Simulation summary

r2SCAN+rVV10 predicts that NiTaO4 (space group #109) has an electron effective mass of 3.19 m_e. LDA gives an isolated sheet of 2H-MoSSe (space group #186) (1L) an electron effective mass of 0.50 m_e. r²SCAN predicts that MgAg2SiTeS3 (space group #8) has an electron effective mass of 0.23 m_e. HSE06 predicts that Cs2Mg2Zn6AsP5 (space group #42) has an electron effective mass of 0.25 m_e. LDA predicts that Cd4HgSeTe4 (space group #1) has an electron effective mass of 0.03 m_e. rVV10 gives an isolated sheet of InSbSSe2 (space group #156) (1L) an electron effective mass of 0.16 m_e. rVV10 gives YHI2 (space group #160) (remark: doubtful) an electron effective mass of 0.79 m_e. HISS predicts that SrAuP (space group P213) has an electron effective mass of 0.55 m_e. HSE06 predicts that RbLiTe (space group #129) has an electron effective mass of 0.25 m_e. OFR2 predicts that Sc2Te3 (space group R-3c) (remark: doubtful) has an electron effective mass of 0.78 m_e. r²SCAN gives SnPbGe10S2Se10 (space group #8) an electron effective mass of 0.17 m_e. N12-SX predicts that PtSbAs (space group #198) has an electron effective mass of 0.13 m_e.